DFT results

Task: estimate the r2SCAN result for a neutral Ni vacancy defect (site 4 of 4) in Ni9Zr2Y in No. 123 (48-atom supercell).
Answer: average outward displacement of the defect's nearest neighbors 0.012 angstrom and displacement d_max of the most displaced host atom 0.136 angstrom

Task: estimate the r2SCAN result for a neutral Cd vacancy defect (next to 4 Se) in ordered CdSe0.75Te0.25 in No. 38 (32-atom supercell).
Answer: average outward displacement of the defect's nearest neighbors -0.090 angstrom and displacement d_max of the most displaced host atom 0.129 angstrom

Task: estimate the r2SCAN result for a neutral C vacancy defect in Ti3SiCN in No. 164 (48-atom supercell).
Answer: average outward displacement of the defect's nearest neighbors 0.058 angstrom and displacement d_max of the most displaced host atom 0.064 angstrom

Q: What does r2SCAN give for a neutral Ti vacancy defect (site 1 of 2) in MoTiC in No. 160 (24-atom supercell)?
A: The average outward displacement of the defect's nearest neighbors is 0.025 angstrom and the displacement d_max of the most displaced host atom is 0.133 angstrom.